Iridium-193 Mössbauer spectra of CsCaIrCl6 (P312) was studied in r²SCAN+rVV10, where its QS(Ir) equals 0.06 mm/s, its EFG V_zz (Ir) equals 0.40 ×10²¹ V/m² and its η_Q(Ir) equals 0.00.
Within r²SCAN+U, La2MgMnO6 (R-3) (at 600 K) is found to have a frequency at 50% cumulative lattice thermal conductivity for 100 nm grains of 119 cm⁻¹ and a frequency at 90% cumulative lattice thermal conductivity for 100 nm grains of 446 cm⁻¹.
Within r²SCAN + SOC, TiV2Se6 (C2/m) is found to have a magneto-crystalline anisotropy energy density K_MCA of 0.021 MJ/m³ and a magnetic anisotropy energy (MAE) of 0.013 meV per magnetic atom.
Within DFT (r2SCAN), gold-197 Mössbauer spectra of Sr2PtAuGa4 (Amm2) is found to have a QS(Au) of -1.30 mm/s, an EFG V_zz (Au) of -10.8 ×10²¹ V/m² and a η_Q(Au) of 0.93.
A F_Se center in Ba2OSe (Pmn21) was studied in r²SCAN+rVV10 with HSE06 band edges (remark: further charges may be stable), where its donor level (0/+) below E_c equals 0.13 eV.
Pd4Au4In (I4/mmm) was studied in DFT (r2SCAN), where its EFG V_zz (Au) equals 5.97 ×10²¹ V/m² and its η_Q(Au) equals 0.04.
Within DFT (r2SCAN), Cu2CdSiTeSe3 (Cm) is found to have a 1D u_rms(Cu) at 0 K of 0.055 angstrom, a 1D u_rms(Cd) at 0 K of 0.047 angstrom, a 1D u_rms(Si) at 0 K of 0.049 angstrom, a 1D u_rms(Te) at 0 K of 0.039 angstrom and a 1D u_rms(Se) at 0 K of 0.043 angstrom.
Within DFT (r2SCAN), NbCoCuAl (F-43m) is found to have a mean spins by Hirshfeld partitioning (Co) of 1.01 μB.
Within r²SCAN with HSE06 band edges, a F_O center in La3SbO3 (C2/m) (4i site, fractional coordinates 0.31, 0, 0.59, growth regime where this defect forms most readily) is found to have a formation energy (charge +1, Fermi level at VBM) of 0.07 eV and a formation energy (charge 0, Fermi level at VBM) of 0.67 eV.
Within DFT (r2SCAN), NaInPb (P4/nmm) is found to have a D(E_F) with spin-orbit interaction of 0.10 per eV per atom.
Y6Co2Pd (Immm) was studied in DFT (r2SCAN), where its Curie-Weiss temperature θ_CW equals 325 K and its width of the magnon spectrum equals 625 meV.
Within r²SCAN + SOC, FePd9Sb2 (P4/mmm) is found to have a magneto-crystalline anisotropy energy density K_MCA of -0.060 MJ/m³ and a magnetic anisotropy energy (MAE) of -0.070 meV per magnetic atom.
amorphous In10Te57Se33 was studied in DFT (r2SCAN), where its zero-frequency dielectric constant equals 26.984.
Within DFT (r2SCAN), Rh2IrGa3 (P4/mmm) is found to have an EFG V_zz (Ir) of -0.99 ×10²¹ V/m², a η_Q(Ir) of 0.00, a magnitude of e²qQ/h at the Ir site of 19.5 MHz and a highest Ir NQR frequency of 9.77 MHz.
rhombohedral bismuth telluride (0001) on an orthorhombic molybdenum trioxide (100) substrate was studied in r²SCAN+rVV10 with HSE06 band edges, where its valence band offset ΔE_v (positive if lower in MoO3) equals 2.93 eV and its conduction band offset ΔE_c (positive if lower in MoO3) equals -0.19 eV.
Within DFT (r2SCAN), CdZnS2 (I-42d) is found to have a m* (hole polaron) of 1.1 m0.
TiV5Au2 (P-4m2) was studied in DFT (r2SCAN), where its magnitude of e²qQ/h at the Au site equals 22.5 MHz and its highest Au NQR frequency equals 11.3 MHz.
A Bi_In center in perovskite BiInO3 (Pna21) (under the most favorable growth conditions for the defect) was studied in r²SCAN with HSE06 band edges (remark: further charges may be stable), where its formation energy (charge +1, Fermi level at VBM) equals -0.60 eV and its formation energy (charge 0, Fermi level at VBM) equals 0.64 eV.
Li2UO4 (Pnma) was studied in r²SCAN + SOC, where its intrinsic Seebeck coefficient along the a axis at 900 K equals 1206 μV K⁻¹, its thermopower S (undoped, b direction, 900 K) equals 1024 μV K⁻¹ and its Seebeck tensor component S_cc at 900 K without doping equals 856 μV K⁻¹.
Within r²SCAN+rVV10 with HSE06 band edges, a Cu_i center in WO(P2O7) (C2/m) (under the most favorable growth conditions for the defect) (remark: further charges may be stable) is found to have an E_form (E_F at midgap) of -0.47 eV.
Hg2CdS3 (Cmc21) was studied in r²SCAN+rVV10, where its 1D u_rms(Hg) at 0 K equals 0.049 angstrom, its 1D u_rms(Cd) at 0 K equals 0.048 angstrom and its 1D u_rms(S) at 0 K equals 0.055 angstrom.
A Gd_Y center in KLiYF5 (P21/c) (under the most favorable growth conditions for the defect) was studied in r²SCAN with HSE06 band edges, where its formation energy (charge 0, Fermi level at VBM) equals 0.11 eV.
Gold-197 Mössbauer spectra of Ca2MgAuN (P4/mmm) was studied in DFT (r2SCAN), where its QS(Au) equals 0.93 mm/s, its EFG V_zz (Au) equals 8.75 ×10²¹ V/m² and its η_Q(Au) equals 0.00.
Within DFT (r2SCAN), V3Cr2Mn (P4/mmm) is found to have a spin-wave stiffness constant D of 3760 meV Å² and an exchange stiffness constant A_ex of 27 pJ/m.